Computed values

Calculations on trigonal Rb2MgGeBr6 [#164] with r2SCAN+rVV10 yield an E_form of -1.49 eV atom⁻¹.
Calculations on trigonal NaLiTl [#164] with r2SCAN meta-GGA yield a ρ_calc of 5.47 g/cm³, a crystal binding energy relative to isolated atoms of 1.74 eV atom⁻¹ and a density of states at the Fermi level of 0.28 per eV per atom.
With HSE06 hybrid DFT, we obtain for tetragonal Li5NCl2 [#119] a calculated minimum direct band gap of 3.87 eV.
With r2SCAN meta-GGA, we obtain for cubic Sn2ClF3 [#198] a magnetic moment of 0.00 μ_B/atom.
With r2SCAN+rVV10, we obtain for monoclinic RbI3Cl2 [#11] a magnetic moment of 0.00 μ_B/atom.
Calculations on monoclinic Mg2Ti4C3O3 [#12] with r2SCAN meta-GGA yield a volume per atom of 9.8 Å³ per atom.
With a learned potential, quasi-harmonic to first order, on a structure that the potential relaxed and DFT didn't, we obtain for cubic MgPd6HgB [#216] an average linear thermal expansion coefficient at 300 K (machine-learning potential) of 11.0 ppm/°C, an average linear CTE (300–1000 K, MLIP) of 11.6 ppm/°C, a thermodynamic Grüneisen parameter at 300 K computed with a machine-learned interatomic potential of 2.06, a thermal pressure coefficient αK_T at 300 K (MLIP) of 5.38 MPa/K, an a-axis CTE at 300 K (MLIP) of 11.0 ppm/°C and a linear thermal expansion coefficient along the b axis at 300 K from a machine-learned potential of 11.0 ppm/°C.
With r2SCAN, from the optical spectrum, we obtain for Hg2Cd [I4/mmm] a ħω_p (Drude) of 7.80 eV.
With r2SCAN, of the electrons alone, at long wavelengths, we obtain for orthorhombic AgTiF5 [#71] an optical index n of 1.688 and a birefringence of 0.157.
Calculations on Mo2NiB2 [Immm] with DFT (PBEsol) yield a mean linear thermal expansion coefficient at 300 K (full QHA, PBEsol) of 6.0 ppm/°C and a proportion of the positive thermal expansion contribution cancelled by negative-Grüneisen phonons at 300 K in PBEsol of 0.0 %.
With DFT (PBEsol), we obtain for B2 LuPd an E_form of -0.91 eV atom⁻¹.
Calculations on TlSbSe2 [P21/m] with r2SCAN+rVV10 yield an E_form of -0.38 eV atom⁻¹.